DFT results

* freestanding (100)-oriented rutile TiO<sub>2</sub> (P42/mnm) film 6 cation layers thick, 2×2 supercell, 5 H<sub>2</sub>O adsorbed on each surface per 54 Å² cell: one-shot HSE06 on r2SCAN+rVV10 orbitals and geometries (remark: not checked against measurements; some molecules are loosely bound and turn easily; sensitive to the arrangement of H) change in ionization potential relative to the bare film (from the bulk VBM, averaged over both surfaces) -1.38 eV
* a free-standing (100) film of 6 cation layers cut from polar orthorhombic (Pca21) ZrO2, polar axis c, with 1 HCl taken up on each face per 26 Å² cell: one-shot HSE06 on r2SCAN+rVV10 orbitals and geometries (remark: not checked against measurements; sensitive to the arrangement of H) change in ionization potential relative to the bare film (from the bulk VBM, averaged over both surfaces) 0.65 eV
* a free-standing (100) film of 6 cation layers cut from non-polar orthorhombic (Pbcn) HfO2, indexed on a 4.9 × 5.7 × 5.2 Å cell, with 1 H2O taken up on each face per 30 Å² cell: one-shot HSE06 on r2SCAN+rVV10 orbitals and geometries (remark: not checked against measurements; sensitive to the arrangement of H) change in ionization potential relative to the bare film (from the bulk VBM, averaged over both surfaces) -0.61 eV
* m-Hf<sub>0.5</sub>Zr<sub>0.5</sub>O<sub>2</sub> (-101) slab in vacuum (P21/c, 8 cation layers), cations ordered in alternating Hf and Zr planes, 2 H<sub>2</sub>O per surface, in-plane cell area 35 Å²: one-shot HSE06 on r2SCAN+rVV10 orbitals and geometries (remark: not checked against measurements; sensitive to the arrangement of H) change in ionization potential relative to the bare film (from the bulk VBM, averaged over both surfaces) -0.11 eV
* a free-standing (110) film of 8 cation layers cut from cubic (fluorite, Fm-3m) CeO2, with 2 H2O taken up on each face per 42 Å² cell: one-shot HSE06 on r2SCAN+rVV10 orbitals and geometries (remark: not checked against measurements; sensitive to the arrangement of H) change in ionization potential relative to the bare film (from the bulk VBM, averaged over both surfaces) 0.26 eV
* (110)-cut slab of B1-MgO (Fm-3m) with 10 cationic layers and vacuum on both sides, 2×2 supercell, 5 HF adsorbed on each surface per 50 Å² cell: one-shot HSE06 on r2SCAN+rVV10 orbitals and geometries (remark: not checked against measurements; some molecules are loosely bound and turn easily; sensitive to the arrangement of H) change in ionization potential relative to the bare film (from the bulk VBM, averaged over both surfaces) 2.08 eV
* (001)-oriented freestanding β-Ga<sub>2</sub>O<sub>3</sub> (C2/m) film 6 cation layers thick, 12.2 × 3.0 × 5.8 Å cell setting, 2×1 lateral supercell, uptake of 1 NH<sub>3</sub> per 37 Å² of each surface: one-shot HSE06 on r2SCAN+rVV10 orbitals and geometries (remark: not checked against measurements; sensitive to the arrangement of H) change in ionization potential relative to the bare film (from the bulk VBM, averaged over both surfaces) -2.97 eV
* freestanding (101)-oriented rutile SnO<sub>2</sub> (P42/mnm) film 6 cation layers thick, each surface carrying 1 added NH<sub>3</sub> per 27 Å²: one-shot HSE06 on r2SCAN+rVV10 orbitals and geometries (remark: not checked against measurements; sensitive to the arrangement of H) change in ionization potential relative to the bare film (from the bulk VBM, averaged over both surfaces) -2.47 eV